Simulation summary

antipovite (Cu5O2(PO4)2) by r2SCAN+U with independent particles and r2SCAN+U's gap, where absorption reaches 1 per μm -> photon energy at which absorption reaches 1 per μm 2.12 eV
tetragonal rutile SnO2, gap: G0W0, wavelength: 589, thickness: 500 by r2SCAN with independent particles and G0W0's gap, where absorption reaches 1 per μm (remark: 0.78 eV above the gap) -> photon energy at which absorption reaches 1 per μm 4.09 eV
rhombohedral Cu3TaTe3S [R3m], gap: own, wavelength: 589, thickness: 500 by r2SCAN with independent particles and HSEsol's gap, where absorption reaches 1 per μm (remark: by direct transitions alone, 0.82 eV above the indirect gap) -> photon energy at which absorption reaches 1 per μm 2.51 eV
Ba2Sc2O5 [Pbam] by r2SCAN with independent particles and HSE06's gap, where absorption reaches 1 per μm (remark: by direct transitions alone, 0.60 eV above the indirect gap) -> photon energy at which absorption reaches 1 per μm 4.77 eV
monoclinic Ca3MoO6 [P2_1/c] by an independent-particle absorption spectrum (r2SCAN, shifted to G0W0's gap) (remark: by direct transitions alone, 0.27 eV above the indirect gap) -> photon energy at which absorption reaches 1 per μm 4.54 eV
tetragonal ordered MgSn0.5Ge0.5P2 [I-4] by r2SCAN with independent particles and HSE06's gap, where absorption reaches 1 per μm -> photon energy at which absorption reaches 1 per μm 2.54 eV
trigonal Ti2SnO6 [P-31m], gap: G0W0, wavelength: 800, thickness: 500 by r2SCAN+rVV10 with independent particles and G0W0's gap, where absorption reaches 1 per μm (remark: by direct transitions alone, 0.70 eV above the indirect gap) -> photon energy at which absorption reaches 1 per μm 4.35 eV
La5Si3O13 [P63/m], gap: own, wavelength: 589, thickness: 500 by r2SCAN with independent particles and r2SCAN0's gap, where absorption reaches 1 per μm (remark: by direct transitions alone, 0.40 eV above the indirect gap) -> photon energy at which absorption reaches 1 per μm 1.99 eV
tetragonal Ba2SeO5 [I4mm] by r2SCAN with independent particles and HSE06's gap, where absorption reaches 1 per μm (remark: 0.79 eV above the gap) -> photon energy at which absorption reaches 1 per μm 4.82 eV
hexagonal YGaO3 [P6_3cm] by r2SCAN with independent particles and HSE06's gap, where absorption reaches 1 per μm (remark: by direct transitions alone, 0.24 eV above the indirect gap) -> photon energy at which absorption reaches 1 per μm 4.98 eV
InGa2N3 [Cmc21] by an independent-particle absorption spectrum (r2SCAN, shifted to G0W0's gap) -> photon energy at which absorption reaches 1 per μm 2.33 eV, theoretical height of the onset of absorption above the band gap 0.02 eV, birefringence at 589 nm 0.019, refractive index at 589 nm 2.49
orthorhombic NiTe2O5 [Pnma] by r2SCAN+U with independent particles and r2SCAN+U's gap, where absorption reaches 1 per μm -> photon energy at which absorption reaches 1 per μm 3.16 eV